## Y₆BiP₂Te₃ [P1̄], Zr-for-Y substitution (Zr_Y) (next to 1 Bi, 2 P and 3 Te), 1 in 18
DFT-HSE06 results
substitution energy E_sub: 1.45 eV